DFT results

[r2SCAN+rVV10] Pmmn CuTe(001) on C2/c Nb2O5(001): d_min (film–substrate) = 3.09 Å, interface dipole = -0.566 eV
[r2SCAN+rVV10] fluorite CaF2(111)/tetragonal Sr4P2O(110) interface: work per unit area to separate the interface into two free surfaces = 0.320 J/m2, d_min (film–substrate) = 2.56 Å, interface dipole = -0.241 eV
[DFT-r2SCAN] tetragonal thorium nickel arsenide (ThNiAs2) [No. 129], (112) surface plane: surface energy γ = 1.08 J/m2
[r2SCAN+rVV10 with HSE06 band edges] cubic BeS(110)/orthorhombic Sr2Si(100) stack: VBO (BeS − Sr2Si) = -3.23 eV, CBO (BeS − Sr2Si) = 0.0527 eV
[r2SCAN+rVV10] cubic antiperovskite Ca3PN(100)/rhombohedral GaBO3(10-11) interface: work per unit area to separate the interface into two free surfaces = 1.93 J/m2, d_min (film–substrate) = 2.02 Å, interface dipole = -1.96 eV
[r2SCAN+rVV10 with HSE06 band edges] tetragonal GeO2(100)/cubic Si(100) stack: VBO (GeO2 − Si) = -3.23 eV, CBO (GeO2 − Si) = -0.600 eV
[r2SCAN+rVV10] cubic KTaO3(100)/tetragonal BaHfN2(001) interface: work per unit area to separate the interface into two free surfaces = 0.532 J/m2, d_min (film–substrate) = 2.65 Å, interface dipole = 0.0243 eV
[r2SCAN+rVV10] P42/mnm TaO2(100) on I-42d SiO2(101): d_min (film–substrate) = 1.64 Å